At the vdW-DF-cx level, Mn_Ti in ilmenite TiNiO3 (R-3, #148) (dopant: Mn, 12.5%) (remark: not the ground state) shows a net spin moment of the cell of 19 μB and a largest spin moment on one atom of 2.739 μB. At the DFT-r2SCAN level, Hf_Sr (9-fold site) in InIr2Sr2Si (P4mm, #99) (1-in-8 replacement) shows a substitution energy of 0.59 eV. At the HISS level, V2Hf2C3 (C2/m, #12) shows a calculated band gap of 0.00 eV. According to DFT-PBEsol, the (110) surface of HfTe4 (P4/mcc, #124) (18.4 Å thick film) has a work function of 4.48 eV. At the HSE03 level, the (10-10) surface of AlCo3Zr2 (P6_3/mmc, #194) (4.4 Å thick film) shows a net magnetic moment of 0.98 μB/atom. At the MEAM (force field) level, the (100) surface of Ni2Fe3Mn2 (C2/m, #12) (9.9 Å thick film) (remark: not the ground state) shows a surface energy of 1.94 J/m2. At the DFT-PBEsol level, Pt_Zr in cubic ZrN (1-in-27 replacement) (remark: doubtful) shows a substitution energy of 5.85 eV. According to PET-MAD-S 1.6 (machine-learned potential), Ga_Hg in HgAg2SiS4 (Pmn2_1, #31) (1-in-4 replacement) has a substitution energy of -0.78 eV. According to DFT-HSE06, a neutral Mo vacancy in Ba2MoO4 (I4/mmm) (35-atom cell, from the pure elements) (remark: doubtful: it includes the strain energy of another functional's geometry) has a formation energy of 0.19 eV. At the DFT-HSE06 level, the (11-20) surface of CuBaSi (P-6m2, #187) (8.2 Å thick film) (remark: doubtful: it includes the strain energy of another functional's geometry) shows a surface energy of 0.74 J/m2. According to DFT-PBEsol, GaCd2AgSe4 (I-42m, #121) has a volume of 26.2 Å³/atom. At the EV93 level, Sn4Al (Ccce, #68) (remark: doubtful) shows a density of states within about 0.2 eV of the Fermi level of 0.496 states/eV per atom. According to HISS, the (001) surface of W2Ti2C3 (C2/m, #12) (5.1 Å thick film) (remark: doubtful: it includes the strain energy of another functional's geometry) has a surface energy of 3.00 J/m2. According to DFT-r2SCAN, Ni2LiIO6 (R3, #146) has a lattice constant a of 5.090 Å and a lattice constant c of 13.93 Å. At the MS0 level, a film, in (110) orientation, of LaCaS2 (thickness ≈ 12 Å, indexed as {100} in the underlying cubic cell, Mg substituted for the outermost Ca) shows a density of states within about 0.2 eV of the Fermi level of 0.390 states/eV per atom. At the HSE12s level, a film, in (110) orientation, of ZnCoMn2 (~8 Å thick, outermost Zn replaced by Ge) (remark: doubtful) shows a work function of 4.34 eV. At the r2SCAN+D3(BJ)+SOC level, Se_P in La8SbP3Te4 (R-3m, #166) (1-in-6 replacement) shows a density of states within about 0.4 eV of the Fermi level of 0.437 states/eV per atom. At the DFT-PBEsol level, the (010) surface of V2AlTiC4 (C2/m, #12) (7.4 Å thick film) shows a work function of 4.69 eV. At the DFT-r2SCAN level, VRu3Si2 (P4/mmm) (remark: doubtful) shows a net magnetic moment of 0.19 μB/atom. At the DFT-HSE06 level, a film, in (100) orientation, of InAg5Au4 (thickness t ≈ 7 Å (ordered-cell indices), Cu substitution at the outermost Ag sites) shows a calculated band gap of 0.00 eV. According to DFT-HSE06, Sb_Ca (q = 0) in Pt3Ca2Sb (R-3m, #166) (relative to the pure elements, supercell of 24 atoms) (remark: doubtful: it includes the strain energy of another functional's geometry) has a formation energy of 1.74 eV. At the DFT-PBEsol level, SnCuAuAg (P2_1/m, #11) shows a bulk modulus of 108 GPa. At the DFT-r2SCAN level, WNbCu6Te8 (P-4m2, #115) shows a density of states within about 0.4 eV of the Fermi level of 0.556 states/eV per atom. According to r2SCAN+rVV10, the (100) surface of famatinite-type In0.25Ga0.75N (11.6 Å thick film) has an ionization energy of 4.53 eV.